| crystal | symmetry | case | functional | mean U by linear response [eV] | mean V to the ligands by linear response [eV] | d share of the valence-band top by PBEsol+U+V [%] |
|---|---|---|---|---|---|---|
| F7 Mn1 Pa1 | Imma | element: Mn | PBEsol+U+V | 6.69 | 1.38 | 49 |
| VTcCl6 | P312 | element: Tc | PBEsol+U+V | 3.50 | 0.24 | 50 |
| Mn1 O4 V2 | I4_1/a | element: V | PBEsol+U+V | 5.84 | 0.98 | 50 |
| As2 Co4 O11 | P-1 | element: Co | PBEsol+U+V | 7.87 | 1.21 | 8 |
| F5 K2 Ni1 | P4/mmm | element: Ni | PBEsol+U+V | 7.45 | 1.18 | 12 |
| F7 Fe2 Fr1 | P4/mmm | element: Fe | PBEsol+U+V | 5.84 | 1.45 | 15 |
| CoWI5 | Ama2 | element: W | PBEsol+U+V | 2.93 | 0.02 | 34 |
| F6 Fe1 Mg1 Rb2 | I4/mmm | element: Fe | PBEsol+U+V | 6.54 | 1.49 | 83 |
| VBr3 | R-3 | element: V | PBEsol+U+V | 5.04 | 0.25 | 4 |
| Fe2 O5 V1 | C2/c | element: Fe | PBEsol+U+V | 6.94 | 1.14 | 17 |
| As2 Cr1 O7 | P1 | element: Cr | PBEsol+U+V | 7.54 | 1.45 | 3 |
| Li2Mn3Fe2O10 | Cm | element: Fe | PBEsol+U+V | 6.33 | 1.19 | 21 |
| Ni7 O8 | Fm-3m | element: Ni | PBEsol+U+V | 7.98 | 0.81 | 15 |
| triclinic CuWO4 | - | element: Cu | PBEsol+U+V | 9.67 | 1.10 | 4 |
| rhombohedral CrBr3 | - | element: Cr | PBEsol+U+V | 5.87 | 0.28 | 2 |
| tetragonal CsAuCl3 perovskite | I4/mmm | element: Au | PBEsol+U+V | 6.44 | 0.06 | 41 |